gaseous APTES, name: (3-aminopropyl)triethoxysilane
functional: G0W0@ωB97X-D3(BJ)//ωB97X-D3(BJ)
ionization energy of occupied level 19, counted from the highest, degenerate levels grouped: 16.5 eV
ionization energy of occupied level 20, counted from the highest, degenerate levels grouped: 16.9 eV
ionization energy of occupied level 21, counted from the highest, degenerate levels grouped: 17.8 eV
ionization energy of occupied level 22, counted from the highest, degenerate levels grouped: 19.2 eV

gaseous ZrF4(thf), name: tetrafluoro(tetrahydrofuran)zirconium
functional: G0W0@ωB97X-D3(BJ)//ωB97X-D3(BJ)
remark: not checked against measurements
ionization energy of occupied level 19, counted from the highest, degenerate levels grouped: 33.8 eV
ionization energy of occupied level 20, counted from the highest, degenerate levels grouped: 34.6 eV
ionization energy of occupied level 21, counted from the highest, degenerate levels grouped: 35.6 eV
ionization energy of occupied level 22, counted from the highest, degenerate levels grouped: 39.7 eV